Calculated properties

Cu2CdI4 in Fmm2
functional: HSE
volume per atom: 34.4 Å³/atom

HfTiC2 in P4/nmm, neutral C interstitial, 32-atom cell
functional: OFR2
DOS within ~0.4 eV of E_F: 0.190 states/eV per atom

YAgSi in Pnma
functional: GGA-PBEsol
volume per atom: 19.3 Å³/atom

MgCN2 in I-42d, (110) surface, 9.5 Å film
functional: r²SCAN
remark: doubtful: the cells may differ in a second way, such as a distortion that only some of them made, so their differences needn't come from the stated change
conduction band minimum below the vacuum level: 1.98 eV

CoPtNi₃Al₃ in Pm, neutral antisite aluminum on the nickel sublattice (Al(Ni)) (site 2 of 3), 24-atom cell
functional: r²SCAN
mean radial displacement of the defect's first coordination shell (positive outward): 0.028 angstrom
maximum atomic displacement in the host lattice: 0.274 angstrom

In₂Al₃Sb₅ in Imm2, (100) surface, 8.9 Å film
functional: HSE
surface energy: 0.52 J/m^2

Sr2AuAl7 in P4mm, Zn substituting for Al (site 1 of 5), 1 in 28
functional: HSE
DOS within ~0.4 eV of E_F: 0.257 states/eV per atom

IrPt₃Sb₈ in R3̄, (0001) surface, 3.7 Å film
functional: MS-B86bl
remark: doubtful: it includes the strain energy of another functional's geometry
surface energy: 0.64 J/m^2